{"formula": "quartz (SiO2)", "sg": "#154", "case": "V_Si–F_O complex, charge -3, atom: O with 1 Si at 1.54 Å, 1.8 Å from the defect", "xc": "PBEsol ΔSCF on r²SCAN geometries", "remark": "such values missed their lab check; an unsure alignment", "E_B(O 1s) − E_B(O 1s, perfect crystal) [eV]": -6.10}
{"formula": "(33-68)[1-100] symmetric tilt grain boundary of hcp Ru", "xc": "DFT-r2SCAN", "shortest Ru-Ru contact [Å]": 2.28}